First-principles data

formula & system & method & remark & ΔQ (-1/-2) [amu^½ Å] & ΔR_max between charge states -1 and -2 [Å] \\
\hline
baddeleyite-type HfO₂ & (Hᵢ–Ti_Hf) defect complex, total magnetic moment 0 μB for q = -1 and 1 μB for q = -2, metastable configuration at q = -1 & r2SCAN & one charge is never the lowest (negative U); the pair isn't bound at some charges & 1.60 & 0.13 \\